I₄K₂NaTl (space group P2/m, no. 10), neutral missing K atom (site 2 of 2), 32-atom cell, chemical potentials of the pure elements by r2SCAN+D3(BJ)-ATM (remark: doubtful: it includes the strain energy of another functional's geometry) => formation energy 4.22 eV
CaCd₂Cs₂S₄ (space group C2/m, no. 12), neutral missing S atom (3-fold site), 36-atom cell, chemical potentials of the pure elements by HSE (remark: doubtful: it includes the strain energy of another functional's geometry) => formation energy 2.63 eV